Simulation summary

r²SCAN+rVV10 predicts that H-covered Cu(100) at a coverage of 1.0 H atoms/nm², starting from the clean surface (1.01 nm² cell) (remark: from a provisional projection) has a pre-modification mean ICOHP of the Cu-Cu back bonds that survive, at surface Cu that becomes bonded to 1 added H of -0.91 eV and a mean ICOHP of the intact Cu–Cu back bonds after modification, for surface Cu bonded to 1 added H of -0.84 eV.